Computed values

Task: estimate the r²SCAN result for KGaH$_{3}$BP$_{2}$O$_{10}$ (C2/c, no. 15).
Answer: elastic stiffness constant C$_{46}$ -4.3 GPa

Task: estimate the r2SCAN shifted to the HSE06 gap result for K$_{2}$Al$_{2}$O$_{3}$F$_{2}$ (C2/m, no. 12).
Answer: E$_{onset}$ (direct absorption, α = 1/μm) 6.86 eV, theoretical absorption onset energy minus bandgap 1.03 eV, E$_{onset}$ (direct absorption, α = 10/μm) 7.72 eV, direct optical absorption coefficient α at λ = 589 nm 0.00 per μm and theoretical maximum power conversion efficiency of a 0.5 μm thick solar cell from direct absorption 0.0 %